Calculated properties

| Compound | Symmetry | Method | Mass density [g/cm3] | Signed distance to the hull of all other phases (positive above) [meV/atom] | E_coh [eV atom⁻¹] | N(EF) [per eV per atom] |
|---|---|---|---|---|---|---|
| Bi3TlRb2 | P-3m1, No. 164 | r²SCAN+rVV10 | 6.75 | 56 | 2.25 | 0.034 |